Calculated properties

The reaction Se-Se + HF → Se-F + H-Se of one molecule with one Se-Se bond in GeSe2 in non-crystalline form (at one 2.41 Å bond picked for a low transition state and for a low product, with the attacked Se bonded to 1 Ge and 1 Se, and the leaving Se to 1 Ge and 1 Se at an angle of 86° to the bond, in the product) was studied in r2SCAN+rVV10 (remark: a learned potential made the glass), where its separation between the attacked Se and the departing Se equals 3.56 Å, its distance from the molecule-derived F to the attacked Se site equals 1.90 Å, its distance d(F–H) between the molecule's F and the H being transferred equals 4.26 Å and its interatomic distance between the departing Se and the migrating H equals 1.48 Å.